First-principles data

slab model of the monoclinic ZrO₂ (111) surface (P21/c, free-standing, 6 cation layers), without passivation, 1 Ti_Zr per 49 Å² cell, dopants in the slab's central layers; r2SCAN+rVV10 (remark: not checked against measurements); mean effective coordination number of Ti 5.7; mean bond length of Ti 2.006 Å; mean Bader charge of Ti 2.34 e; mean change in the bond vectors far from the dopants 0.01 Å